Calculated properties

[DFT (r2SCAN)] Sr5In3 (space group I4/mcm, tetragonal): shear modulus G = 10 GPa, elastic modulus = 26 GPa
[r2SCAN+rVV10] chalcopyrite BeSiAs2: shear modulus G = 64 GPa, elastic modulus = 154 GPa